Calculated properties

In the lab, GaP (F-43m) shows a density of 4.13 g/cm³ (theoretical density) and a cohesive energy of 3.65 eV per atom (zincblende). Calculations on zinc-blende gallium phosphide with r2SCAN meta-GGA yield a crystal density of 4.13 g/cm3, an energy relative to competing phases of -459 meV per atom and a cohesive energy per atom of 3.64 eV per atom. Calculations on SiB$_4$O$_8$ in I$\bar{4}$2m, #121 with r2SCAN meta-GGA yield a magnetization M of 0.00 μB/atom. With Boltzmann equation in r2SCAN+U, we obtain for LiVO$_2$ in C2/m, #12 (temperature: 300) a mean relative phonon linewidth at 300 K (r2SCAN+U) of 2.8 % and a relative contribution of phonon coherences to the lattice thermal conductivity at 300 K (BTE, r2SCAN+U) of 3.49 %. Calculations on Mg2TiTaWN5 in P63mc with r2SCAN meta-GGA yield a magnetization M of 0.00 μB/atom. With r2SCAN+rVV10, we obtain for LiZrPtIn in F-43m a magnetization M of 0.00 μB/atom. With r2SCAN+rVV10, we obtain for a (01$\bar{1}$2)-oriented As$_5$Te$_4$ surface in P$\bar{3}$m1, #164 a surface energy σ of 0.33 J/m2. Calculations on Sc$_3$SeS$_3$ in Cm, #8 with r2SCAN meta-GGA yield a current spin polarisation (positive for majority spin) of 0.00 %, a minimum plasma energy ħω_p over all directions of 2.57 eV, a plasma frequency maximized over polarization directions of 3.67 eV, a ρλ of 26.8 10⁻¹⁶ Ω m², a ρλ along the best axis of 18.6 10⁻¹⁶ Ω m² and a (ρλ)_max (worst axis) of 37.3 10⁻¹⁶ Ω m². With r2SCAN+rVV10, we obtain for Ti$_3$Ru$_3$As$_2$P in P$\bar{6}$2m, #189 a formation energy of -0.92 eV per atom.